DFT results

formula & case & theory & remark & ⟨d⟩ of the stretching bonds [angstrom] & bond-parallel Cartesian force constant k_∥ between the two bonded atoms [eV/Å²] & hydrogen-to-nitrogen distance in the hydrogen bond [angstrom] \\
\hline
α-cristobalite SiO2(101) with 4.9 single silanols per nm² & band of the O-H stretch of hydrogen-bonded OH bonded to Si (one mode per cell) at the reacting site after the step O-HfBr3* + NH3 → O-HfBr2(NH2)* + HBr (earlier: HfBr4 binds at O-H and loses Br as HBr), 1.6 nm² cell & r²SCAN+rVV10 & the product may have lower forms & 0.994 & 34.5 & 1.82 \\